DFT results

* diamond cubic Si (space group Fd-3m), Ge on Si's site next to interstitial H, charge 0, spin 1/2, about C3v symmetry, nucleus: Si with 4 Si at 2.33 to 2.36 Å, 3.52 Å from the atom with the most spin, mean of 3 alike: PBEsol on HSE06 geometries (remark: this charge is never the stable one; probably depends on the cell's size; rough, as it's sensitive to the k-mesh; the isotropic part lacks core polarization) ²⁹Si isotropic hyperfine coupling constant -6.43 MHz, axial component b of the ²⁹Si hyperfine tensor (A∥ = a + 2b) 0.26 MHz